Relaxed structures from a DFT study of a free-standing 3.02 nm thick (0001) film of MoP (P-6m2); 19 atomic layers, both faces Mo-terminated, with 5.5 O atoms/nm² adsorbed in an ordered layer on the top face

They can include metastable forms, forms that only their symmetry keeps from distorting, and reference structures, such as a clean host or a free molecule. Many lattices were held, and may come from another functional.

A film (20 Mo, 1 O and 18 P atoms), relaxed in PBEsol:
39
Lattice="4.8539 2.8024 0 -1.618 2.8024 0 0 0 43.6" pbc="T T F"
Mo 0.003 0.013 7.705
Mo 1.619 2.814 7.706
P 1.62 0.946 9.09
P 3.238 3.749 9.089
Mo 0.002 0.012 10.753
Mo 1.62 2.815 10.753
P 1.621 0.947 12.318
P 3.239 3.749 12.318
Mo 0.004 0.013 13.916
Mo 1.622 2.815 13.916
P 1.622 0.947 15.495
P 3.24 3.75 15.494
Mo 0.005 0.013 17.075
Mo 1.623 2.816 17.075
P 1.624 0.948 18.655
P 3.242 3.75 18.655
Mo 0.007 0.014 20.231
Mo 1.625 2.816 20.231
P 1.626 0.949 21.809
P 3.244 3.751 21.809
Mo 0.009 0.015 23.386
Mo 1.627 2.817 23.385
P 1.628 0.95 24.961
P 3.246 3.752 24.959
Mo 0.012 0.016 26.542
Mo 1.629 2.819 26.535
P 1.631 0.951 28.115
P 3.248 3.753 28.113
Mo 0.012 0.016 29.702
Mo 1.634 2.821 29.687
P 1.632 0.952 31.274
P 3.253 3.755 31.282
Mo 1.65 2.83 32.829
Mo 0.002 0.01 32.878
P 1.65 0.961 34.42
P 3.223 3.738 34.527
Mo 1.512 2.75 35.881
Mo 0.051 0.038 36.118
O 4.54 2.63 37.761

A film (20 Mo, 1 O and 18 P atoms), relaxed in PBEsol:
39
Lattice="4.8539 2.8024 0 -1.618 2.8024 0 0 0 43.6" pbc="T T F"
Mo -0.001 0.01 7.694
Mo 1.616 2.812 7.694
P 1.617 0.944 9.077
P 3.234 3.746 9.077
Mo -0.001 0.01 10.74
Mo 1.617 2.812 10.74
P 1.617 0.944 12.305
P 3.235 3.747 12.306
Mo 0 0.011 13.903
Mo 1.618 2.813 13.903
P 1.618 0.944 15.482
P 3.236 3.747 15.482
Mo 0 0.011 17.061
Mo 1.619 2.813 17.061
P 1.618 0.945 18.641
P 3.236 3.747 18.641
Mo 0 0.011 20.217
Mo 1.618 2.813 20.217
P 1.617 0.944 21.793
P 3.235 3.746 21.794
Mo -0.002 0.009 23.371
Mo 1.616 2.812 23.371
P 1.614 0.942 24.944
P 3.232 3.745 24.947
Mo -0.002 0.009 26.526
Mo 1.612 2.81 26.527
P 1.615 0.943 28.107
P 3.228 3.742 28.103
Mo -0.003 0.009 29.683
Mo 1.613 2.81 29.687
P 1.603 0.936 31.287
P 3.243 3.751 31.273
Mo 1.647 2.83 32.837
Mo 4.813 2.789 32.858
P 1.615 0.943 34.36
P 3.238 3.748 34.597
Mo 1.516 2.754 35.938
Mo 0.123 0.081 35.972
O 1.575 0.92 37.04

A film (20 Mo, 1 O and 18 P atoms), relaxed in r2SCAN:
39
Lattice="4.8539 2.8024 0 -1.618 2.8024 0 0 0 43.6" pbc="T T F"
Mo -0.001 0.01 7.569
Mo 1.616 2.812 7.569
P 1.617 0.944 8.961
P 3.234 3.746 8.96
Mo -0.001 0.01 10.646
Mo 1.617 2.812 10.647
P 1.617 0.944 12.223
P 3.235 3.746 12.223
Mo -0.001 0.01 13.834
Mo 1.617 2.812 13.834
P 1.617 0.944 15.428
P 3.234 3.746 15.429
Mo -0.001 0.01 17.02
Mo 1.616 2.812 17.02
P 1.616 0.944 18.615
P 3.234 3.746 18.615
Mo -0.002 0.009 20.202
Mo 1.616 2.812 20.202
P 1.616 0.944 21.792
P 3.234 3.746 21.792
Mo -0.002 0.009 23.383
Mo 1.616 2.812 23.383
P 1.615 0.943 24.969
P 3.233 3.746 24.97
Mo -0.002 0.01 26.564
Mo 1.614 2.811 26.564
P 1.616 0.944 28.156
P 3.231 3.744 28.152
Mo -0.003 0.009 29.746
Mo 1.614 2.811 29.749
P 3.243 3.751 31.35
P 1.605 0.937 31.358
Mo 1.644 2.828 32.924
Mo 4.817 2.791 32.944
P 1.615 0.943 34.465
P 3.24 3.749 34.705
Mo 1.525 2.759 36.05
Mo 0.113 0.076 36.083
O 1.578 0.921 37.16

A film (20 Mo, 1 O and 18 P atoms), relaxed in PBEsol:
39
Lattice="4.8539 2.8024 0 -1.618 2.8024 0 0 0 43.6" pbc="T T F"
Mo -0.001 0.01 7.703
Mo 1.617 2.813 7.703
P 1.617 0.945 9.087
P 3.234 3.747 9.087
Mo 1.617 2.813 10.75
Mo -0.001 0.011 10.75
P 1.617 0.945 12.315
P 3.235 3.747 12.316
Mo -0.001 0.011 13.913
Mo 1.617 2.813 13.913
P 1.616 0.944 15.492
P 3.234 3.747 15.492
Mo -0.002 0.01 17.072
Mo 1.617 2.813 17.072
P 1.616 0.944 18.653
P 3.234 3.747 18.653
Mo -0.004 0.009 20.229
Mo 1.616 2.812 20.229
P 1.614 0.943 21.804
P 3.232 3.746 21.805
Mo -0.005 0.008 23.382
Mo 1.613 2.811 23.383
P 1.611 0.941 24.955
P 3.23 3.744 24.954
Mo 1.611 2.81 26.539
Mo 4.845 2.808 26.533
P 1.605 0.938 28.11
P 3.228 3.743 28.112
Mo 1.607 2.807 29.697
Mo 4.845 2.808 29.686
P 1.622 0.948 31.286
P 3.214 3.735 31.272
Mo 0.011 0.017 32.817
Mo 1.594 2.8 32.883
P 3.276 3.771 34.347
P 1.55 0.906 34.596
Mo 4.562 2.645 35.899
Mo 1.888 2.97 35.994
O 3.124 1.815 37.152

A film (20 Mo, 1 O and 18 P atoms), relaxed in r2SCAN:
39
Lattice="4.8539 2.8024 0 -1.618 2.8024 0 0 0 43.6" pbc="T T F"
Mo -0.003 0.01 7.578
Mo 1.616 2.812 7.577
P 1.616 0.944 8.969
P 3.233 3.746 8.969
Mo -0.002 0.01 10.655
Mo 1.616 2.812 10.655
P 1.615 0.944 12.232
P 3.233 3.746 12.232
Mo -0.003 0.009 13.843
Mo 1.615 2.812 13.843
P 1.615 0.943 15.437
P 3.233 3.746 15.438
Mo -0.003 0.009 17.03
Mo 1.615 2.812 17.029
P 1.615 0.943 18.624
P 3.233 3.746 18.624
Mo -0.004 0.009 20.212
Mo 1.614 2.812 20.212
P 1.614 0.943 21.802
P 3.232 3.746 21.802
Mo -0.005 0.008 23.392
Mo 1.614 2.811 23.393
P 1.612 0.942 24.978
P 3.231 3.745 24.978
Mo 1.612 2.81 26.577
Mo 4.847 2.81 26.57
P 1.608 0.94 28.159
P 3.231 3.745 28.16
Mo 4.847 2.809 29.747
Mo 1.609 2.809 29.761
P 3.218 3.737 31.344
P 1.621 0.947 31.364
Mo 0.006 0.015 32.907
Mo 1.599 2.803 32.972
P 3.275 3.77 34.458
P 1.553 0.908 34.707
Mo 4.57 2.65 36.01
Mo 1.897 2.975 36.112
O 3.108 1.806 37.284
